Calculated properties

Calculations on Mn6RuPd (P-6m2) ((0001) in-plane biaxial strain of +1.5%, no out-of-plane cell relaxation) with LDA yield a DOS near EF (about ±0.2 eV) of 1.115 states/eV per atom.